Computed values

When Ni₃Si₂ (#166) is calculated with MACE-MPA-0 (machine-learned potential), the lowest optical phonon at the zone centre (negative if imaginary) is 65.75 cm⁻¹.
When Pb₂HgSn₃Se₆ (#12) (under uniaxial strain of -2% in the [010] direction) is calculated with PBEsol, the lowest optical phonon at the zone centre (negative if imaginary) is 26.16 cm⁻¹.
We ran PBEsol+D4 on In₂Al₂PAs₃ (#115) (biaxially strained by +2% in the (110) plane) and found that its lowest optical phonon at the zone centre (negative if imaginary) is 53.97 cm⁻¹.
We ran PET-MAD-S 1.6 (machine-learned potential) on MoWB (#63) and found that its lowest optical phonon at the zone centre (negative if imaginary) is 122.4 cm⁻¹.
We ran r²SCAN+D3(BJ) on delta-Sb₂Te (+1.6% axial strain along [11̄00] at fixed cross-section) and found that its lowest optical phonon at the zone centre (negative if imaginary) is 21.35 cm⁻¹.
We ran rVV10 on AlSiTe₃ (#12) (lattice parameters set to InSiTe₃ values) and found that its lowest optical phonon at the zone centre (negative if imaginary) is 55.10 cm⁻¹.
When AlB2 (P6/mmm) (+1% uniaxial strain along [0001]) is calculated with HISS, the lowest optical phonon at the zone centre (negative if imaginary) is 304.3 cm⁻¹.
We ran PET-MAD-S 1.6+D3(BJ) (machine-learned potential) on zinc aluminum selenide (#121) (biaxially strained by -2% in the (110) plane) and found that its lowest optical phonon at the zone centre (negative if imaginary) is 90.80 cm⁻¹.
When PtGeSi (#216) is calculated with HSEsol, the lowest optical phonon at the zone centre (negative if imaginary) is 70.30 cm⁻¹.
When Al2CO (R-3m) is calculated with r2SCAN, the lowest optical phonon at the zone centre (negative if imaginary) is 156.3 cm⁻¹, the mean lattice thermal conductivity at 300 K is 15.37 W/(m K), the lattice thermal conductivity across the c axis at 300 K is 16.01 W/(m K) and the mean lattice thermal conductivity at 300 K with a single isotope of each element is 15.39 W/(m K).
We ran PBEsol on wurtzite MgO (P63mc) and found that its lowest optical phonon at the zone centre (negative if imaginary) is 190.6 cm⁻¹, its mean electronic relative permittivity is 3.064, its long-wavelength refractive index (mean over directions) is 1.750 and its birefringence (extraordinary less ordinary index) is 0.031. In the lab, MgO (Fm-3m) shows an electronic permittivity of 2.95 (table mostly at 300 K). In the lab, MgO (periclase, Fm-3m) shows a refractive index of 1.73 (single crystal, visible).
We ran GFN1-xTB (tight binding) on silicon carbide (#12) (under uniaxial strain of -3.6% in the [100] direction) and found that its lowest optical phonon at the zone centre (negative if imaginary) is 203.4 cm⁻¹.